Task: estimate the r2SCAN+D3(BJ) result for InGaSe2 (P3m1).
Answer: volume 26.9 Å3/atom

Q: What does r2SCAN meta-GGA give for Ti2Hf5C7 (R3m)?
A: The conduction-band effective mass is 0.52 m_0.

Task: estimate the PET-OMAD-S (machine-learned potential) result for Zr2Si2TeSe (P4mm) (-2% biaxial strain in the (110) plane) (remark: without LO-TO splitting).
Answer: highest phonon wavenumber at q = 0 (without LO–TO splitting) 349 cm-1

Task: estimate the r2SCAN meta-GGA result for Pd2CuSn (I4/mmm) (-4.5% biaxial strain in the (010) plane).
Answer: lattice constant a 4.155 Å, c 7.071 Å, ρ 10.83 g/cm^3, average nearest-neighbour interatomic distance 2.728 Å, shortest Pd nearest-neighbour distance 2.728 Å and first-shell Pd bond distance (max.) 3.117 Å
In the lab, unstrained Pd2CuSn (cabriite, Pmmm) shows a density of 11.1 g/cm³ (directly measured, natural mineral).